When YTeI (P4/nmm) is calculated with vdW-DF-C09, the atomic volume is 30.9 A^3/atom. When YIn₂AlN₄ (Pmm2) is calculated with GGA-PBEsol, the compression modulus is 136 GPa. We ran PBEsol on HSE06 bands + spin-orbit coupling on Ba₃STe₂ (P3̄m1) and found that its direction-averaged μ_e at 300 K is 44.45 cm²/(V s), its basal-plane electron mobility at 300 K is 44.72 cm²/(V s) and its electron mobility along the c axis at 300 K is 43.89 cm²/(V s). We ran BEEF-vdW on Ba2LuTaO6 (Fm-3m) and found that its lowest q = 0 optical phonon frequency ν_opt (minus sign if imaginary) is -42.11 1/cm.